Simulation summary

r2SCAN meta-GGA gives ZrPtAl (P-6m2) a formation energy of -0.99 eV per atom. r2SCAN meta-GGA gives Sr3La2Al2O9 (I4/mmm) a crystal density of 5.72 g cm⁻³, a decomposition energy (negative if stable) of -2 meV per atom and an E_coh per atom of 6.26 eV per atom. r2SCAN meta-GGA gives GaPO4 (P1) a crystal density of 2.73 g cm⁻³ and an E_coh per atom of 5.22 eV per atom. Experiment gives GaPO4 (α-quartz homeotype, P3121) a density of 3.57 g/cm³ (single crystal, 298 K). r²SCAN+U gives MnCrO2(OH)2 (Fdd2) a largest site-resolved magnetic moment of 3.37 μB, a spontaneous magnetization of 0.00 T and a FM stabilisation energy against the most favourable competing order of -33 meV per magnetic atom.